Simulation summary

gaseous BBr3(CO) (name: tribromo(carbonyl)boron) was studied in binary-encounter-Bethe (BEB) theory on Hartree-Fock orbitals with an ωB97M-V threshold (remark: not checked against measurements), where its maximum total electron-impact ionization cross section equals 15.5 Å² and its electron energy at which the ionization cross section peaks equals 68 eV.
the gas-phase dissociative ionization e⁻ + c-C5F10 → C5F9 (SMILES F[C]1C(F)(F)C(F)(F)C(F)(F)C1(F)F) + F⁺ + 2 e⁻ (parent molecule: decafluorocyclopentane) was studied in B2GP-PLYP-D3(BJ)//ωB97X-D3(BJ) (remark: this method's mean absolute error is over its lab check's limit), where its 0 K thermochemical limit for the reaction equals 22.04 eV.
Within harmonic transition-state theory on RPBE//rev-vdW-DF2, CCHCHCHCCC(ads) → CCHCHCHC(ads) + C2(ads) on mixed-terminated (Al/Ni) NiAl(110) is found to have a log10 of the forward rate constant in s⁻¹ at 200 °C of 1.4, a log10 of the forward rate constant in s⁻¹ at 300 °C of 3.5, a log10 of the forward rate constant in s⁻¹ at 400 °C of 4.9 and a log10 of the reverse rate constant in s⁻¹ at 300 °C, per site at unit coverages of 2.4.
Within r2SCAN, Cu in an interstitial position (Cu_i) in monoclinic gallium oxide is found to have a shortest Cu–O separation, defect charge +3 of 1.85 Å, a shortest Cu–O separation, defect charge +2 of 1.78 Å and a shortest Cu–O separation, defect charge +1 of 1.80 Å.
Within transition-state theory on optB88-vdW//r²SCAN+rVV10, the reaction O-[C5H13O2Si]* + HfCp(NMe2)3 → O-Hf(C5H5)(NMe2)2* + [C5H13O2Si]NMe2* (HfCp(NMe2)3 = (cyclopentadienyl)tris(dimethylamido)hafnium) at a full inhibitor layer of trimethoxy(propyl)silane (bound by Si(nPr)(OMe)3 + H* → SiC5H13O2* + CH4O; 2.5 per nm²), less one molecule per cell, on amorphous HfO2 with 6.7 OH per nm² (1.19 nm² cell, gas at 10 Pa) (remark: not checked against measurements; a higher saddle may lie on the way; an unconfirmed saddle; one patch of a glass that a learned potential made; with estimated vibrations) is found to have a log10 of the forward rate constant from the adsorbed state (s⁻¹) at 250 °C of -9.9.
Within rev-vdW-DF2 on r²SCAN+rVV10 geometries, the reaction Si-O + HF → Si-F + H-O of one molecule with one Si-O bond in amorphous MgSiO3 (at one 1.61 Å bond picked as typical, with the attacked Si bonded to 4 O, and the leaving O to 2 Si and 1 Mg at angles of 126° and 130° to the bond) (remark: the same calculation in r2SCAN+rVV10 missed its lab check on reaction energies; a learned potential made the glass; other bonds change too; the search is unsure in glasses with a metal; the attacked bond doesn't fully break) is found to have a reaction energy relative to the gas-phase molecule and the pristine glass (negative = exothermic) of 0.15 eV.
Within r²SCAN+rVV10, magnesium-doped HfO2, monoclinic P21/c polymorph, 3.12% cation-site substitution, 1.56% of O sites vacant as compensation (clamped to the polar phase's (001) plane at +3% biaxial strain, in its own lowest orientation, one quasi-random Hf31MgO63 cell) is found to have a mean Bader charge on Mg atoms of 1.77 e, a mean Bader charge on Hf atoms of 2.72 e and a mean Bader charge on O atoms of -1.37 e.
Within BEEF-vdW on rev-vdW-DF2 geometries, an ordered monolayer of the thiol C12H23F3S (R-SH → RS* + H*, R = 12,12,12-trifluorododecyl, H* on a surface anion) on bare anatase TiO2(101) (3.88 molecules per nm², 3 per cell) (remark: not checked against measurements; protons moved, so the layer isn't quite the equation's product) is found to have a reaction energy per molecule relative to the uncoated surface and gas-phase molecules (negative = favorable) of -1.28 eV.
[ScF3(H2O)3]⁰(aq) (octahedral, singlet) was studied in ωB97M-V/SMD//B3LYP-D4 with no outer waters, where its Wiberg index W_Sc–F equals 0.62 and its Sc–OH2 Wiberg bond index equals 0.27.
SiH4 adsorbed on Ni-terminated δ-Ni2Si(100) (axes b < a < c) precovered with 1.9 (EtCp) per nm² (1.57 nm² cell) was studied in rev-vdW-DF2 (remark: it may split as it lands), where its q_Bader(ads) equals -0.05 e, its work-function difference between the surface with and without the adsorbate equals 0.27 eV and its highest harmonic vibrational frequency of the adsorbate equals 2107 cm^-1.
A Cu-for-Si substitution (Cu_Si) in 4H-silicon carbide (4H polytype, hexagonal (h) Si site, neutral, 3 unpaired electrons, 1e20 defects/cm³, 300 K, relaxation-time approximation) was studied in r²SCAN + T-matrix and Boltzmann transport (remark: this method missed its lab check; leaves out scattering by the defect's spin or reorientation), where its upper cutoff frequency for 50% of the cumulative phonon thermal conductivity equals 2.6 THz and its phonon mean free path at 50% cumulative thermal conductivity equals 1700 nm.
The band of the rock of SiH2 bonded to C and Ge (mixed with the rock of CH3 bonded to Si; one mode per cell) at the reacting site after the step SiH3CH3(g) → SiH2CH3* + H* (at neighbouring atoms of two dimers in one row (bare Ge and bare Ge)) on Si(001)-2×1 surface without adsorbates (2.4 nm² cell) was studied in PBEsol (remark: the product may have lower forms), where its harmonic frequency equals 420 cm^-1.
the aqueous cleavage of the Si-N bond of Si(OH)3-NHSiH3 (a cluster model of silicon nitride) by HO2⁻ (keeping its O-O bond) (3 further explicit waters, etchant at 1 mol/L, associative path) was studied in ωB97M-V/SMD//B3LYP-D4 (remark: this method missed its lab check; ωB97M-V's Si-N barriers are far below those from measured etch rates), where its ΔG‡(25 °C, largest rise from reactants or any earlier minimum) equals 52.0 kJ mol⁻¹, its log10 k (Eyring, per bond, k in s⁻¹, 25 °C, 1 M etchant) equals 3.7 and its decimal logarithm of the second-order Eyring rate coefficient per bond in dm³ mol⁻¹ s⁻¹ at 25 °C and infinite dilution equals 6.0.
a rutile TiO2/SnO2 (110) superlattice (2 and 2 cation planes in turn, stress-free, space group P-1, the ideal rutile cell's axes a ≤ b, single domain at 0 K and fixed strain) was studied in LDA (remark: the same calculation in r2SCAN+rVV10 missed its lab check; undoped rutile TiO2 comes out much too soft), where its minimum eigenvalue of the total (electronic + ionic) dielectric tensor equals 20.4, its intermediate principal value of the static permittivity tensor equals 23.6 and its largest principal static dielectric constant equals 113.
adsorbed AlF(N(CH3)2)3 on the aluminum-terminated (100) surface of RuAl was studied in optB88-vdW//rev-vdW-DF2 (remark: the same calculation in rev-vdW-DF2 missed its lab check), where its formation energy w.r.t. Al(s) + CH4(g) + NH3(g) + HF(g) + H2(g) equals -0.82 eV.
Within RPBE, Ni-for-Si substitution at the (111) twin interface in MnP-type NiSi (one antisite atom per 1.14 nm²) (remark: not checked against measurements; the antisite atom relaxes over 1 Å off that site) is found to have an E_seg,min (from a substitutional site in bulk NiSi, negative if bound) of -0.89 eV.
Within ωB97M-V/C-PCM//B3LYP-D4, the rupture of the Si–N linkage upon H2PO4⁻ attack on Si(NHSiH3)2F–NHSiH3 (a molecular model of silicon nitride) in aqueous media (3 further explicit waters, etchant at 1 mol/L, associative path) (remark: this method missed its lab check; ωB97M-V's Si-N barriers are far below those from measured etch rates) is found to have a ΔG‡(25 °C, largest rise from reactants or any earlier minimum) of 36.7 kJ mol⁻¹ and a log10 k (Eyring, per bond, k in s⁻¹, 25 °C, 1 M etchant) of 6.4.
Within RPBE//rev-vdW-DF2, the surface reaction cyclo[CH(SiI3)CHCHCHCH](ads) → Cp(ads) + SiI3(ads) on Si-terminated PtSi(011) in the b < a < c setting is found to have an activation energy from the adsorbed reactant of 1.21 eV and a TS energy vs. gas-phase reactant of 0.39 eV.
the dissociation of adsorbed HCOOH into adsorbed COOH and H on Cl-precovered Mo(110) (5.3 Cl atoms per nm²) (1.12 nm² cell) was studied in harmonic transition-state theory on r²SCAN+rVV10//rev-vdW-DF2 (remark: the same calculation in rev-vdW-DF2 missed its lab check on clean surfaces' barriers; the barrier may be too high, as the path starts above the reactants' lowest state; the layer rearranges into a higher form than its reference, and a lower one may exist), where its log10 of the reverse rate constant in s⁻¹ at 300 °C, per site at unit coverages equals 3.8.
Within HSE06 on r²SCAN+rVV10 geometries, the (010) 180° DW in polar Pca21-phase Hf0.5Zr0.5O2 (with the tetragonal pattern kept and the polar layers shifted by half a cell, cations ordered in planes that alternate along b) (remark: not checked against measurements) is found to have a computed VBM–CBM gap (of a single domain, on the supercell's k-mesh) of 5.7 eV, a computed VBM–CBM gap (with the walls, on the supercell's k-mesh) of 5.5 eV, a ΔE_v (relative to single domain) of 0.20 eV and a conduction-band edge shift relative to a single domain of -0.03 eV.
Within r²SCAN+rVV10//rev-vdW-DF2, the reaction cyclo[C(CHCH)CHCHCHCH]* → cyclo[C(CHC)CHCHCHCH]* + H* on Ru(0001) (remark: the same calculation in rev-vdW-DF2 missed its lab check) is found to have an activation energy from the adsorbed reactant of 0.35 eV.
Within PBE0-D3(BJ)//ωB97X-D3(BJ), gaseous c-C3F6 (name: hexafluorocyclopropane) (remark: not checked against measurements) is found to have an adiabatic ionization energy (rearranged cation) of 9.87 eV and a negative-ion vertical detachment energy of 1.98 eV.
An O atom (bonded to 2 Ga and 1 Zn; 2.93 Å from the defect) at interstitial H (charge -1; as H on metal; nearest metals Ga at 1.6 Å, In at 2.3 Å, Zn at 2.7 Å, Ga at 3.0 Å and Ga at 3.0 Å) in amorphous InGaZnO4 of low density (4.75 g/cm³) was studied in r2SCAN (remark: not checked against measurements; a learned potential made the glass; usually not the lowest form at this charge; includes a lasting rearrangement of the glass; without the cell's charged background, about 0.2 eV higher per unit of positive charge; with the core hole its sign may differ), where its initial-state ΔBE(O 1s) vs. the O mean in the defect-free film equals -0.14 eV and its O 1s BE shift (initial state only, same atom, defective minus pristine) equals -0.05 eV.
An O-for-N substitution (O_N) in beta-silicon nitride (space group P6_3/m, no. 176) (2c (on the threefold axis) N site, charge +1, no free-carrier scattering, 1e20 defects/cm³, averaged over directions) was studied in HSE06 (partly with r²SCAN force constants) + T-matrix and Boltzmann transport (remark: the same calculation in r2SCAN missed its lab check on dopants that give free carriers; the defect's scattering is probably a little low; this method makes the pure crystal's conductivity far too high), where its defect-induced thermal resistivity at 300 K equals 0.47 m K/kW.